Calculated properties

Calculations on Zn,O-codoped wurtzite Al0.67Sc0.33N with 2.08% of the cation sites occupied by Zn and 2.08% of the anion sites by O (stress-free, one quasi-random Al31Sc16ZnN47O cell) with HSE06 (remark: the same calculation in r2SCAN+rVV10 missed its lab check) yield a piezoelectric coupling coefficient k_t^2 of 24.9 %.

Calculations on interstitial P (P_i) in cubic copper (Cu) [Fm-3m] (another low site, P next to 7 Cu, 1.56 Å from the nearest ideal Cu site) with r2SCAN (remark: not checked against measurements) yield a relative energy (above r2SCAN's most stable site, which has P next to 6 Cu, host Cu displaced off the lattice sites; without zero-point energy) of 0.04 eV.

Calculations on CH3C(CH)CH2* → CH3C(CH)CH* + H* on Mo(110) with rev-vdW-DF2 (remark: this method missed its lab check) yield an activation energy (E_a) relative to the adsorbed reactant state of 0.40 eV.

Calculations on the gas-phase dissociative electron attachment e⁻ + SiMe3(CF3) → SiMe3 + CF3⁻ with ωB97M-V//ωB97X-D3(BJ) (remark: not checked against measurements) yield a thermochemical threshold E_th(0 K) of 2.32 eV.

Calculations on the gas-phase dissociative ionization e⁻ + Te(iPr)Cl → Te(iPr)⁺ + Cl + 2 e⁻ with PBE0-D3(BJ)//ωB97X-D3(BJ) (remark: not checked against measurements) yield a thermochemical threshold E_th(0 K) of 10.75 eV.

With RPBE, we obtain for Li on Al's site in Al [Fm-3m] (remark: the same calculation in PBEsol missed its lab check) a relaxation volume ΔV_rel of -0.8 Å^3, a dE_f/dε for biaxial strain in the (111) plane, tension positive of 4 meV/% and a ∂E_form/∂ε for [100] uniaxial loading with free lateral relaxation, tensile strain positive of 1 meV/%.

Calculations on hexafluorobutadiene adsorbed on amorphous Al2O3 with 7.2 OH per nm² (coverage 0.90 per nm², intact) with r2SCAN+rVV10 (remark: not checked against measurements; one small patch, and a learned potential made the glass; the surface is metastable, as it has a lower form) yield an E_ad (negative values indicate attraction to the surface) of -0.88 eV.

With PBEsol + Boltzmann transport with a constant relaxation time, we obtain for tetragonal AgCsCl3 [I4/mmm] (r2SCAN structure) (remark: the same calculation in r2SCAN missed its lab check on Hall coefficients for a constant mean free path; without dispersion, so weakly bound layers or chains may lie too far apart; the mean Hall coefficient's sign depends on the scattering that is assumed; so anisotropic that a polycrystal's value can lie far from the mean) an ordinary R_H (B ∥ a, B → 0, 295 K) of 27.5 ×10⁻¹⁰ m³/C, a 295 K low-field ordinary Hall coefficient (B along c, electrons negative, holes positive) of -28.5 ×10⁻¹⁰ m³/C and an orientationally averaged weak-field ordinary Hall coefficient at 295 K of 8.85 ×10⁻¹⁰ m³/C.

With ωB97M-V//ωB97X-D3(BJ), we obtain for gaseous [NbF5]2 (name: niobium pentafluoride dimer) (remark: not checked against measurements; probably too low, as the hole spreads too widely) a vertical IE of 14.98 eV.

With B2GP-PLYP-D3(BJ)//ωB97X-D3(BJ), we obtain for the gas-phase ion-pair formation e⁻ + LiCp → Li⁺ + Cp⁻ + e⁻ (remark: not checked against measurements) a thermochemical threshold E_th(0 K) of 7.28 eV.

With r2SCAN, we obtain for cleavage along the (111) plane of cubic tantalum carbide (TaC) [Fm-3m] (cut between atomic planes 1.29 Å apart, with C outermost on one side and Ta on the other) a cleavage stress σ at an opening of 1.05 Å (unrelaxed) of 59.4 GPa, a cleavage stress σ at an opening of 1.4 Å (unrelaxed) of 40.3 GPa, a cleavage stress σ at an opening of 1.9 Å (unrelaxed) of 18.6 GPa, a cleavage stress σ at an opening of 2.6 Å (unrelaxed) of 6.02 GPa and a cleavage stress σ at an opening of 3.6 Å (unrelaxed) of 1.30 GPa.

Calculations on the gas-phase dissociation SeCl(OiPr) → Se(OiPr) + Cl with PBE0-D3(BJ)//ωB97X-D3(BJ) (remark: not checked against measurements) yield a ΔE_diss(0 K) of 2.67 eV.